Ru(Me-amd)2(CO)2 adsorbed on Ru(10-15) precovered with 10.6 B per nm², 1.69 nm² cell, Me-amd: N,N'-dimethylacetamidinate | RPBE//rev-vdW-DF2 (remark: the same calculation in rev-vdW-DF2 missed its lab check on clean surfaces; the surface itself rearranges; a bond is so stretched that an adsorbate may be little more than its pieces; an adsorbed state may be short-lived; the search may have missed a lower arrangement of the layer; the clean surface was searched harder than the layer; it binds differently on the clean surface) | change in adsorbate binding energy from the clean surface (positive = weakened, negative = strengthened) 1.12 eV